First-principles data

When Ba3 O8 Sn2 Sr1 (space group Amm2) is calculated with r2SCAN, the volume is 16 Å³/atom.

We ran r2SCAN on As2 Cd1 P2 (space group P21/c) and found that its volume is 23 Å³/atom.

We ran r2SCAN on Gd1 H1 Pd3 (space group P4mm) and found that its volume is 14 Å³/atom.

When N1 Na1 Sr1 (space group P4/nmm) is calculated with r2SCAN, the volume is 17 Å³/atom.